Computed values

crystal; space group; method; remark; result
Mn22AgB6 (manganese silver boride); Fm-3m; r2SCAN meta-GGA; -; "max. atomic moment 3.60 μB; saturation magnetisation μ_0M_s 0.22 T; Fermi-level spin polarization magnitude 20 %; energy of the lowest non-ferromagnetic order relative to the ferromagnetic state -233.3 meV per magnetic atom"
Nb4CrMn2Be6 intermetallic; R-3m; r2SCAN meta-GGA; -; "max. atomic moment 3.34 μB; saturation magnetisation μ_0M_s 0.00 T; Fermi-level spin polarization magnitude 0.00 %; energy of the lowest non-ferromagnetic order relative to the ferromagnetic state -68 meV per magnetic atom"
In2RuO5; P-1; r2SCAN meta-GGA; -; "max. atomic moment 1.10 μB; saturation magnetisation μ_0M_s 0.00 T; energy of the lowest non-ferromagnetic order relative to the ferromagnetic state -7 meV per magnetic atom"
Pr2Co2Al; C2/c; r2SCAN meta-GGA; 4f moments left out; "max. atomic moment 1.25 μB; saturation magnetisation μ_0M_s 0.00 T; Fermi-level spin polarization magnitude 0.00 %; energy of the lowest non-ferromagnetic order relative to the ferromagnetic state -24 meV per magnetic atom"
MnMoBO4; Pnma; r2SCAN+U; -; "max. atomic moment 4.20 μB; saturation magnetisation μ_0M_s 0.00 T; energy of the lowest non-ferromagnetic order relative to the ferromagnetic state -92 meV per magnetic atom"
LiMg8Mn2ScV3O15; Cm; HSE06 hybrid DFT; -; "max. atomic moment 4.16 μB; saturation magnetisation μ_0M_s 0.00 T; energy of the lowest non-ferromagnetic order relative to the ferromagnetic state -138 meV per magnetic atom"
Ti15VO24; P1; r2SCAN+U; the magnetic order is undecided; "max. atomic moment 2.04 μB; saturation magnetisation μ_0M_s 0.00 T; energy of the lowest non-ferromagnetic order relative to the ferromagnetic state -5 meV per magnetic atom"
LuNbO3 (lutetium niobium oxide); P63/mcm; r2SCAN meta-GGA; -; "max. atomic moment 0.24 μB; saturation magnetisation μ_0M_s 0.00 T; energy of the lowest non-ferromagnetic order relative to the ferromagnetic state -32 meV per magnetic atom"